First-principles data

Calculations on Al4CN2O in I-42m with optB88-vdW yield a calculated E_g^dir of 2.589 eV.